Simulation summary

Crystal; Case; Method; Remark; Result
polar dissociation of an isolated FeBr₂(CO)₂ molecule to FeBr(CO)₂⁺ and Br⁻ by electron impact; -; r2SCAN-D4//ωB97X-D3(BJ); not checked against measurements; thermodynamic threshold energy at 0 K 7.45 eV
Al(N(CH₃)₂)2(acac)* on Al–Sc-terminated Al₃Sc(111); acac: acetylacetonate; rev-vdW-DF2; -; "ΔE_ZPE upon adsorption -0.04 eV; Bader net charge Q_ads -1.71 e; Δφ on adsorption at 2.03 nm² per adsorbate -0.70 eV; highest adsorbate normal-mode frequency (harmonic approximation) 3062 1/cm"